Simulation summary

Crystal, Space group, Case, Functional, Remark, Result
Mg2ZrTiO6, P21/c, -, PBEsol, -, hole mass (harmonic mean over directions) 0.771 m_e; shear modulus (Hill average) 94.24 GPa; Young's modulus (Hill average) 240.7 GPa; highest zone-centre vibration of the computed cell 759.3 cm⁻¹; Poisson's ratio (Hill average) 0.277; longitudinal speed of sound in a polycrystal 8.287 km/s
VMo7, R-3m, "Nb_V, 1-in-4 replacement", optPBE-vdW, doubtful: it includes the strain energy of another functional's geometry, substitution energy 0.08 eV